Computed values

1. Pd2In2O7 (space group Fd-3m): r²SCAN Pd root mean square displacement (1D RMSD) at 298 K 0.047 Å, In root mean square displacement (1D RMSD) at 298 K 0.067 Å, O root mean square displacement (1D RMSD) at 298 K 0.069 Å